formula & space group & case & functional & result \\
\hline
chalcopyrite MgSiAs₂ & I-42d & -3% biaxial strain in the (110) plane & DFT-LDA & strain energy per atom 12.33 meV atom⁻¹; average in-plane normal stress (+ tensile, − compressive) -2.734 GPa \\
YScV₂O₈ & I-4 & -1.5% biaxial strain in the (001) plane & MS-PBEl & strain energy per atom 5.124 meV atom⁻¹; average in-plane normal stress (+ tensile, − compressive) -4.518 GPa \\
Ta₂O₅ & Cmmm & +1% biaxial strain in the (001) plane & DFT (PBEsol) & strain energy per atom 4.632 meV atom⁻¹; average in-plane normal stress (+ tensile, − compressive) 5.626 GPa \\
HgZnSTe & I2₁2₁2₁ & +1.5% uniaxial strain along [001] & Stillinger-Weber (force field) & strain energy per atom 0.907 meV atom⁻¹; axial stress under uniaxial loading (tensile positive) 0.730 GPa \\
Sc₂YAl₂N₅ & R3m & +3% biaxial strain in the (0001) plane & r2SCAN meta-GGA & strain energy per atom 28.99 meV atom⁻¹; average in-plane normal stress (+ tensile, − compressive) 13.66 GPa \\
K₂CuIrH₆ & P-3m1 & -0.5% biaxial strain in the (0001) plane & r2SCAN meta-GGA & strain energy per atom 0.123 meV atom⁻¹; average in-plane normal stress (+ tensile, − compressive) -0.297 GPa \\
Pb₃SnSeTe₃ & P4/mmm & +1% biaxial strain in the (001) plane & DFT (PBEsol) & strain energy per atom 2.634 meV atom⁻¹; average in-plane normal stress (+ tensile, − compressive) 1.296 GPa \\
ScAgSSe & Cm & -2% biaxial strain in the (010) plane & optPBE-vdW & strain energy per atom 6.020 meV atom⁻¹; average in-plane normal stress (+ tensile, − compressive) -2.227 GPa \\